| compound | space group | method | remark | highest phonon wavenumber at q = 0 (without LO–TO splitting) [cm-1] |
|---|---|---|---|---|
| TiHfSr$_2$O$_6$ | I4/m | DFT-PBEsol | without LO-TO splitting | 820 |
| NiCo$_2$VSi$_2$ | Pmn2$_1$ | MACE-MPA-0 (machine-learned potential) | without LO-TO splitting | 388 |
| WCu5 | P6322 | DFT-PBE | without LO-TO splitting | 227 |
| CoFeB$_2$ | Amm2 | SevenNet-0 (machine-learned potential) | without LO-TO splitting | 687 |
| PtCuGaAs | P3m1 | MACE-MPA-0 (machine-learned potential) | without LO-TO splitting | 210 |
| WHfTe$_8$ | P422 | DFT-PBEsol | without LO-TO splitting | 180 |
| CaMgO4 | P21/c | DFT-PBEsol | without LO-TO splitting | 894 |
| Zn3SeTe2 | Imm2 | Stillinger-Weber (force field) | without LO-TO splitting | 311 |